{"compound": "SiGe", "space_group": "Imm2", "system": "(010) surface, 19.4 Å film, hydrogen-capped", "method": "PBEsol", "E_vac − E_VBM [eV]": 4.26}
{"compound": "rhombohedral Sc₂Se₂Te", "space_group": "R3m, #160", "system": "ultrathin sheet, 3L", "method": "HSE06", "remark": "doubtful", "E_vac − E_VBM [eV]": 5.78}
{"compound": "rhombohedral Pb₄S₃Se", "space_group": "R3̄m, #166", "system": "(101̄0) surface plane, thickness t = 6.1 Å", "method": "PBEsol", "E_vac − E_VBM [eV]": 4.62}
{"compound": "SnPbS₂", "system": "thin (110)-oriented layer, film thickness ~12 Å, {100}-oriented with respect to the parent cubic axes, Mg in place of the outermost Pb", "method": "HSE06@PBE", "E_vac − E_VBM [eV]": 4.46}
{"compound": "Si3N4", "system": "(0001) film, about 7 Å thick, with Sb for the outermost N", "method": "revTPSS", "E_vac − E_VBM [eV]": 5.27}
{"compound": "triclinic scandium tantalate", "space_group": "P1̄, #2", "system": "(010) surface plane, thickness t = 5.1 Å", "method": "r2SCAN", "E_vac − E_VBM [eV]": 4.03}
{"compound": "InAlO3", "space_group": "P63/mmc", "system": "(10-10) surface, 5.6 Å film", "method": "PBEsol", "E_vac − E_VBM [eV]": 6.07}
{"compound": "orthorhombic bismuth fluoride", "space_group": "Pnma, #62", "system": "(010) surface plane, thickness t = 7.2 Å", "method": "PBEsol", "E_vac − E_VBM [eV]": 8.31}
{"compound": "monoclinic GeSiO₄", "space_group": "P2₁, #4", "system": "(001) surface plane, thickness t = 21.4 Å", "method": "PBEsol+D3(BJ)", "E_vac − E_VBM [eV]": 7.92}
{"compound": "triclinic Re₃S₄Cl", "space_group": "P1̄, #2", "system": "ultrathin sheet, 2L", "method": "HSE06@PBE", "E_vac − E_VBM [eV]": 7.10}
{"compound": "rhombohedral Ge₂STe", "space_group": "R3m, #160", "system": "(112̄0) surface plane, thickness t = 8.0 Å", "method": "HSE06@PBE", "E_vac − E_VBM [eV]": 4.99}
{"compound": "HgZnTe2", "space_group": "R3m", "system": "(11-20) surface, 6.7 Å film", "method": "PBE+D3", "E_vac − E_VBM [eV]": 5.02}